DFT results

Within r2SCAN-D4//rev-vdW-DF2, solid Ru(C9H15O2)3 (C9H15O2 has SMILES CCCCC(C(C)=O)=C(C)[O-]) (molecular crystal, space group P-1, 2 formula units per primitive cell, hypothetical packing copied from the Co analogue) (remark: the same calculation in rev-vdW-DF2 missed its lab check on differences between like compounds) is found to have an electronic sublimation energy (no vibrational corrections) of 184.4 kJ mol⁻¹, a heat of sublimation at 298 K (approximated as static energy − 2RT) of 179.4 kJ mol⁻¹ and a D4 vdW part of the vibrationless sublimation energy of 114.7 kJ mol⁻¹.